Calculated properties

formula & system & method & remark & integral formation energy per adsorbate at 4.4 nm⁻² coverage, vs. HF(g), SiH4(g) and H2(g) [eV] \\
\hline
SiF-covered Si-terminated C54-TiSi2(111) & surface cell area 1.36 nm² & RPBE//rev-vdW-DF2 & not checked against measurements; the surface itself rearranges; at best metastable in rev-vdW-DF2; lies above a mixture of thinner and denser layers in rev-vdW-DF2; may be far too high, as forms that rebuild the surface were set aside & -0.95 \\